Computed values

baddeleyite (ZrO₂), complex of a N-on-O substitution and a N-on-O substitution, charge +3, spin 1/2, on the O site with 3 Zr at a mean 2.09 Å and the O site with 3 Zr at a mean 2.09 Å, about C1 symmetry, nucleus: Zr with 5 O at 2.01 to 2.13 Å and 2 N at 2.30 to 2.36 Å, 2.3 Å from the atom with the most spin by HSE06 → ⁹¹Zr quadrupole coupling constant C_Q 55.2 MHz, asymmetry of the EFG tensor 0.80, Voronoi spin population of the atom 0.077 electrons, s contribution to the site's PAW-sphere spin magnetisation 0.003 electrons, p-projected spin magnetization within the atom's PAW sphere 0.005 electrons, d contribution to the site's PAW-sphere spin magnetisation 0.043 electrons
ordered Hf₀.₅Zr₀.₅O₂ (Pc, #7), complex of a Ga-on-Hf substitution and a Ga-on-Hf substitution, polar orthorhombic phase, Hf and Zr in alternate (001) planes, charge -1, spin 1/2, about C1 symmetry, nucleus: Zr with 7 O at 2.03 to 2.29 Å, 2.19 Å from the atom with the most spin by PBEsol on HSE06 geometries (remark: this charge is never the stable one; the sign means little, as η is near 1) → ⁹¹Zr quadrupole coupling constant C_Q 27.1 MHz